Computed values

Calculations on an O atom (bonded to 2 Ga and 1 Zn; 3.02 Å from the defect) at interstitial H (charge -1; as H on metal; nearest metals Ga at 1.7 Å, Ga at 1.8 Å, Ga at 3.2 Å, Ga at 3.3 Å and Ga at 3.6 Å) in amorphous gallium zinc oxide with an atomic Ga:Zn ratio of 2:1 with HSE06 on r2SCAN geometries (remark: such values missed their lab check; a learned potential made the glass; usually not the lowest form at this charge; includes a lasting rearrangement of the glass) yield a C_Q (e²qQ/h) of ¹⁷O of 4.90 MHz.

With r2SCAN with semicore states, we obtain for an O atom (bonded to 1 Ga and 3 Zn at 1.93 to 2.02 Å) in InGaZnO$_{4}$ (amorphous, low density, 5.53 g/cm³) (pristine, quenched model 7) (remark: such values missed their lab check; a learned potential made the glass) a C_Q (e²qQ/h) of ¹⁷O of 2.20 MHz.

Calculations on an O atom (bonded to 2 In and 1 Ga; 2.52 Å from the defect) at an O vacancy holding one H (charge +1; as H on metal; the missing O was bonded to 1 In, 1 Ga and 2 Zn; nearest metals In at 1.9 Å, Zn at 2.0 Å, Zn at 2.1 Å, Ga at 2.2 Å and Ga at 3.6 Å) in amorphous oxide with a metal composition of In:Ga:Zn = 2:1:1 with LAK on r2SCAN geometries (remark: such values missed their lab check; a learned potential made the glass) yield a C_Q (e²qQ/h) of ¹⁷O of -3.83 MHz.

Calculations on an O atom (bonded to 1 In and 3 Zn; 3.73 Å from the defect) at an O vacancy (charge 0; the missing O was bonded to 1 In, 1 Ga and 2 Zn; nearest metals Ga at 1.7 Å, Zn at 1.7 Å, In at 1.8 Å, Zn at 2.3 Å and In at 3.4 Å) in amorphous oxide with a metal composition of In:Ga:Zn = 1:1:2 with HSE06 on r2SCAN geometries (remark: such values missed their lab check; a learned potential made the glass) yield a C_Q (e²qQ/h) of ¹⁷O of -2.94 MHz.